Calculated properties

r2SCAN gives Mo₃Ag intermetallic (Pm3̄n, no. 223) a bulk modulus K of 239 GPa. optB88-vdW predicts that PoGa₂S₄ (I4/m, no. 87) has a bulk modulus K of 28 GPa.